Simulation summary

CoPt, (110) film, about 11 Å thick, with Pd for the outermost Pt by PBEsol → avg. NN distance rNN 2.540 Å, thickness d from the bottommost to the topmost atom 9.433 Å, distance from a substituent to the closest unsubstituted atom of the slab 2.585 Å
MgInAlO4 in R3m, (11-20) surface, 5.0 Å film by PBE → avg. NN distance rNN 1.914 Å, separation of the film's two opposite outermost atomic planes 3.569 Å, shortest interatomic distance d_min 1.790 Å
(11-20)-oriented TiCrC2 surface in No. 166, 5.9 Å slab by PBEsol (remark: doubtful) → avg. NN distance rNN 1.946 Å, separation of the film's two opposite outermost atomic planes 4.496 Å, shortest interatomic distance d_min 1.858 Å
β-PbO in No. 57, freestanding sheet, thickness of 2 layers by PBE+D3(BJ) → avg. NN distance rNN 2.253 Å, thickness d from the bottommost to the topmost atom 8.642 Å, average layer-to-layer distance 5.916 Å
Sc2TaNbN4 in P-6m2, (11-20) surface, 7.7 Å film by PBE → avg. NN distance rNN 2.103 Å, separation of the film's two opposite outermost atomic planes 6.165 Å, shortest interatomic distance d_min 1.966 Å
NaTl, film, in (001) orientation,, thickness ≈ 8 Å, Rb substituted for the outermost Na by PBEsol → avg. NN distance rNN 3.350 Å, thickness d from the bottommost to the topmost atom 7.849 Å, distance from a substituent to the closest unsubstituted atom of the slab 3.916 Å
MnFeCo in I4mm, (100) surface, 5.6 Å film by PBEsol → avg. NN distance rNN 2.370 Å, separation of the film's two opposite outermost atomic planes 4.456 Å, shortest interatomic distance d_min 2.332 Å
(0001)-oriented corundum-type Ti2O3 surface in No. 167, 6.9 Å slab by PBEsol → avg. NN distance rNN 1.910 Å, separation of the film's two opposite outermost atomic planes 5.534 Å, shortest interatomic distance d_min 1.818 Å
TiTaC in R3m, (11-20) surface, 4.6 Å film by PBEsol → avg. NN distance rNN 2.050 Å, separation of the film's two opposite outermost atomic planes 3.120 Å, shortest interatomic distance d_min 2.007 Å
(11-20)-oriented hexagonal La2O2S surface, 4.1 Å slab by PBE → avg. NN distance rNN 2.351 Å, separation of the film's two opposite outermost atomic planes 2.105 Å, shortest interatomic distance d_min 2.209 Å
α-SnS in Pnma, (110) surface, 7.6 Å film by PBE → avg. NN distance rNN 2.592 Å, separation of the film's two opposite outermost atomic planes 6.457 Å, shortest interatomic distance d_min 2.544 Å
(001)-oriented FeSi-type MnSi surface, 6.8 Å slab by PBE → avg. NN distance rNN 2.349 Å, separation of the film's two opposite outermost atomic planes 5.344 Å, shortest interatomic distance d_min 2.328 Å
PbSnO2 in R3m, (11-20) surface, 5.7 Å film by PBE → avg. NN distance rNN 2.155 Å, separation of the film's two opposite outermost atomic planes 4.065 Å, shortest interatomic distance d_min 2.043 Å
BeZnO2 in I-42d, (110) surface, 6.1 Å film by PBE → avg. NN distance rNN 1.675 Å, separation of the film's two opposite outermost atomic planes 4.900 Å, shortest interatomic distance d_min 1.541 Å
(0001)-oriented YbMg2Sb2 surface in No. 164, 14.8 Å slab by PBEsol → avg. NN distance rNN 2.873 Å, separation of the film's two opposite outermost atomic planes 12.38 Å, shortest interatomic distance d_min 2.748 Å
PdNiGeSi in Pmc21, (010) surface, 17.7 Å film by PBEsol → avg. NN distance rNN 2.351 Å, separation of the film's two opposite outermost atomic planes 16.54 Å, shortest interatomic distance d_min 2.286 Å
(110)-oriented ordered Zr0.5Ti0.5Si2 surface in No. 22, 6.4 Å slab by PBEsol → avg. NN distance rNN 2.496 Å, separation of the film's two opposite outermost atomic planes 5.615 Å, shortest interatomic distance d_min 2.431 Å
(010)-oriented ordered Sn0.5Ge0.5O2 surface in No. 65, 13.1 Å slab by PBEsol → avg. NN distance rNN 1.933 Å, separation of the film's two opposite outermost atomic planes 12.47 Å, shortest interatomic distance d_min 1.849 Å
TaSSe in No. 11, freestanding sheet, thickness of 5 layers by PBE+D3(BJ) → avg. NN distance rNN 2.503 Å, thickness d from the bottommost to the topmost atom 28.09 Å, average layer-to-layer distance 6.177 Å
chalcopyrite CuInS2 in I-42d, (110) surface, 9.7 Å film by r2SCAN → avg. NN distance rNN 2.308 Å, separation of the film's two opposite outermost atomic planes 8.250 Å, shortest interatomic distance d_min 2.201 Å
BaSnS2 in P21/c, (010) surface, 5.9 Å film by LDA → avg. NN distance rNN 2.650 Å, separation of the film's two opposite outermost atomic planes 3.061 Å, shortest interatomic distance d_min 2.515 Å
PdTiMoS6 in No. 8, freestanding sheet, 1L by PBE+D3(BJ) → avg. NN distance rNN 2.384 Å, thickness d from the bottommost to the topmost atom 3.651 Å, a 3.130 Å, b 17.89 Å
SnPtSe4 in No. 12, freestanding sheet, thickness of 2 layers by PBE+D3(BJ) → avg. NN distance rNN 2.560 Å, thickness d from the bottommost to the topmost atom 8.540 Å, average layer-to-layer distance 5.501 Å
TaReS4 in No. 6, freestanding sheet, thickness of 2 layers by PBE+D3(BJ) → avg. NN distance rNN 2.402 Å, thickness d from the bottommost to the topmost atom 9.259 Å, average layer-to-layer distance 6.060 Å
(010)-oriented ordered Sn0.2Ge0.8Te surface in No. 8, 4.2 Å slab by PBEsol → avg. NN distance rNN 2.778 Å, separation of the film's two opposite outermost atomic planes 2.357 Å, shortest interatomic distance d_min 2.755 Å
(11-20)-oriented ordered In0.2Al0.8Sb surface in No. 160, 4.4 Å slab by PBEsol → avg. NN distance rNN 2.643 Å, separation of the film's two opposite outermost atomic planes 3.102 Å, shortest interatomic distance d_min 2.622 Å
Ag3In, film, in (111) orientation,, thickness ≈ 10 Å, Cd substituted for the outermost Ag by PBE → avg. NN distance rNN 2.986 Å, thickness d from the bottommost to the topmost atom 8.181 Å, distance from a substituent to the closest unsubstituted atom of the slab 3.007 Å
GaAl3P3As in R3m, (11-20) surface, 7.8 Å film by LDA → avg. NN distance rNN 2.333 Å, separation of the film's two opposite outermost atomic planes 6.565 Å, shortest interatomic distance d_min 2.298 Å
(100)-oriented ScGaO3 surface in No. 12, 6.3 Å slab by PBE → avg. NN distance rNN 1.900 Å, separation of the film's two opposite outermost atomic planes 4.199 Å, shortest interatomic distance d_min 1.853 Å
(110)-oriented NbN surface in No. 109, 6.1 Å slab by PBEsol → avg. NN distance rNN 2.120 Å, separation of the film's two opposite outermost atomic planes 4.953 Å, shortest interatomic distance d_min 2.100 Å
(11-20)-oriented In3P2As surface in No. 156, 6.3 Å slab by PBEsol → avg. NN distance rNN 2.547 Å, separation of the film's two opposite outermost atomic planes 4.854 Å, shortest interatomic distance d_min 2.512 Å
(001)-oriented Co2Cu surface in No. 10, 6.2 Å slab by PBE → avg. NN distance rNN 2.434 Å, separation of the film's two opposite outermost atomic planes 4.194 Å, shortest interatomic distance d_min 2.398 Å